| Crystal | Case | Theory | Remark | Vertical PL energy, conduction band electron captured by the defect at q = +1 [eV] |
|---|---|---|---|---|
| monoclinic hafnium oxide | B incorporated on the Hf sublattice, spin state with total moment 2 μB for defect charge +1 and 1 μB for defect charge 0 | HISS | it has rearranged away from the named sites; the same atoms are lower as another defect; such values missed their lab check | 4.09 |